DFT results

ordered Mg0.25Hg0.75S0.75Te0.25 [Pmn21, orthorhombic] by DFT (r2SCAN) → mean electron effective mass 0.09 m_e
cesium magnesium arsenide (CsMgAs) [P4/nmm, tetragonal] by BEEF-vdW → mean electron effective mass 0.15 m_e
Hf2ZrSe4S2 [Cm] by optB88-vdW → mean electron effective mass 0.54 m_e
HgAl2Se2 [R-3m] by DFT (LDA) (remark: doubtful: it relaxed to a cell whose proportions differ from the given one's by over 8%) → mean electron effective mass 0.23 m_e
ordered Cs0.5Rb0.5KS [P4mm, tetragonal] by DFT (PBEsol) → mean electron effective mass 0.31 m_e
calcium scandium gallium oxide (Ca4ScGa5O13) [I-4, tetragonal] by DFT (PBEsol) → mean electron effective mass 0.44 m_e
TlAgGeBr6 [P312, trigonal] by DFT (r2SCAN) → mean electron effective mass 1.02 m_e
KAlSiO4 [I-4] by DFT (LDA) → mean electron effective mass 0.51 m_e